Q: What does r2SCAN meta-GGA give for BeAl2TiO6 (space group Pnma, No. 62)?
A: The energy released on reaction with ice is 0.12 eV per molecule and the first-step gravimetric water uptake from ice, relative to the starting solid is 8.7 %.